Calculated properties

| Crystal | Space group | System | Functional | Remark | Result | expt. |
|---|---|---|---|---|---|---|
| orthorhombic Zr2SnBaO6 | Cmcm | - | PBE | - | directionally averaged hole effective mass (harmonic mean) 0.680 m₀ | - |
| trigonal AlGa2N3 | P3m1 | biaxial ε∥ = -1.5%, (0001) plane | PBEsol | - | directionally averaged hole effective mass (harmonic mean) 0.603 m₀; strain energy Es 7.192 meV/atom; ⟨σ∥⟩ (tension positive) -6.958 GPa | - |
| GeSSe | C2 | C2 order | PBEsol | - | directionally averaged hole effective mass (harmonic mean) 0.515 m₀; energy relative to the ordered I212121 structure 1.613 meV/atom | - |
| tetragonal ordered PbZr0.5Ti0.5O3 | P4mm | biaxial ε∥ = -2.4%, (100) plane | PBE | - | directionally averaged hole effective mass (harmonic mean) 0.513 m₀; strain energy Es 8.046 meV/atom; ⟨σ∥⟩ (tension positive) -3.734 GPa | - |
| trigonal ordered WS1.5Se0.5 | P3m1 | +3% [11-20] uniaxial strain, lateral dimensions fixed | PBE+D3(BJ) | - | directionally averaged hole effective mass (harmonic mean) 0.635 m₀; strain energy Es 10.96 meV/atom; stress along the uniaxial loading direction (positive for tension) 6.389 GPa | - |
| orthorhombic Ti3CaBa2O9 | Amm2 | - | PBE | - | directionally averaged hole effective mass (harmonic mean) 1.336 m₀ | - |
| rhombohedral Ga2InLuO6 | R3 | - | PBEsol+D3 | doubtful | directionally averaged hole effective mass (harmonic mean) 2.843 m₀ | - |
| rhombohedral BiLi3Te3 | R3c | - | PBEsol | - | directionally averaged hole effective mass (harmonic mean) 0.569 m₀; arithmetic mean of the Voigt and Reuss shear moduli 9.83 GPa; polycrystalline Young's modulus (Hill) 25.19 GPa; elastic stiffness constant C11 35.69 GPa; elastic stiffness constant C12 15.56 GPa | - |
| rhombohedral ordered Mg0.2Zn0.8S | R3m | biaxial ε∥ = +3%, (0001) plane | PBE+D3(BJ) | - | directionally averaged hole effective mass (harmonic mean) 0.480 m₀ | - |
| orthorhombic B5N2P3 | Imm2 | - | PBEsol | doubtful | directionally averaged hole effective mass (harmonic mean) 0.294 m₀ | - |
| ZB GaAs | - | - | PBE+D3 | - | directionally averaged hole effective mass (harmonic mean) 0.051 m₀ | hole mass 0.51 m_e (300 K) |
| gamma-GaSe | - | - | rev-vdW-DF2 | - | directionally averaged hole effective mass (harmonic mean) 0.186 m₀ | GaSe (phase not stated): hole mass 0.5 m_e (density-of-states, approximate value, p-type, Hall constant) |
| orthorhombic ordered Hf0.75Zr0.25O2 | Pmm2 | biaxial ε∥ = -1.5%, (010) plane | r2SCAN+rVV10 | doubtful | directionally averaged hole effective mass (harmonic mean) 1.890 m₀ | - |
| NiBi2SiO6 | R3 | - | r2SCAN | doubtful | directionally averaged hole effective mass (harmonic mean) 2.151 m₀ | - |
| GeBiInSe4 | - | atomically thin sheet | LDA | doubtful: the gap is so narrow that the bands may be inverted | directionally averaged hole effective mass (harmonic mean) 0.536 m₀ | - |
| orthorhombic Ti2PbSrO6 | Imm2 | under uniaxial strain of -1.5% in the [001] direction | r2SCAN | doubtful | directionally averaged hole effective mass (harmonic mean) 1.041 m₀ | - |
| monoclinic ordered Sn0.5Si0.5O2 | C2 | biaxial ε∥ = -2.4%, (010) plane | PBEsol | doubtful | directionally averaged hole effective mass (harmonic mean) 2.284 m₀ | - |
| rhombohedral Be4CdS3Se2 | R3m | - | PBEsol | - | directionally averaged hole effective mass (harmonic mean) 0.655 m₀; arithmetic mean of the Voigt and Reuss shear moduli 43.12 GPa; polycrystalline Young's modulus (Hill) 109.4 GPa; elastic stiffness constant C11 134.0 GPa; elastic stiffness constant C12 46.92 GPa | - |
| Ag3HBr2 | P-3m1 | - | RPBE | - | directionally averaged hole effective mass (harmonic mean) 0.331 m₀ | - |
| orthorhombic NbAlPb2O6 | Pmm2 | - | r2SCAN | - | directionally averaged hole effective mass (harmonic mean) 0.505 m₀ | - |
| Sc2GeSiO7 | Cm | - | PBEsol | doubtful | directionally averaged hole effective mass (harmonic mean) 3.098 m₀ | - |
| 4H-SiC | - | - | PBE+D3(BJ) | - | directionally averaged hole effective mass (harmonic mean) 0.613 m₀ | hole mass 1 m_e (4H, 300 K) |
| trigonal ordered In0.5Ga0.5N | P3m1 | - | PBEsol | doubtful: the gap is so narrow that the bands may be inverted | directionally averaged hole effective mass (harmonic mean) 0.126 m₀ | - |
| monoclinic TeSi3O8 | C2 | - | PBE | doubtful | directionally averaged hole effective mass (harmonic mean) 3.085 m₀ | - |
| rhombohedral GeSb2S4 | R3m | under uniaxial strain of -0.5% in the [0001] direction | LDA | doubtful: the gap is so narrow that the bands may be inverted | directionally averaged hole effective mass (harmonic mean) 0.160 m₀ | - |
| tetragonal ordered PbHf0.5Zr0.5O3 | I4mm | biaxial ε∥ = +2%, (110) plane | r2SCAN | doubtful | directionally averaged hole effective mass (harmonic mean) 0.604 m₀ | - |
| Hf3ZrSe8 | P-42m | - | r2SCAN | doubtful | directionally averaged hole effective mass (harmonic mean) 0.587 m₀ | - |
| PbSeO3 | - | atomically thin sheet, biaxial strain ε∥ = +3% | PBE | - | directionally averaged hole effective mass (harmonic mean) 2.692 m₀ | - |
| SiPH6F | - | sheet | TPSS | - | directionally averaged hole effective mass (harmonic mean) 3.465 m₀ | - |
| trigonal ordered In0.5Ga0.5S0.375Se0.625 | P3m1 | under +6.75% shear between [1-100] and [0001] | PBE+D3(BJ) | doubtful: the cell's symmetry or starting geometry may have kept it from a lower structure | directionally averaged hole effective mass (harmonic mean) 0.305 m₀; strain energy Es 1.993 meV/atom; shear stress component 0.025 GPa | - |
| tetragonal AlB3N4 | P-4m2 | biaxial ε∥ = +1.5%, (110) plane | PBE | - | directionally averaged hole effective mass (harmonic mean) 0.784 m₀; strain energy Es 5.634 meV/atom; ⟨σ∥⟩ (tension positive) 9.153 GPa | - |
| tetragonal ZrBaO3 | I4/m | - | SCAN | - | directionally averaged hole effective mass (harmonic mean) 2.270 m₀ | - |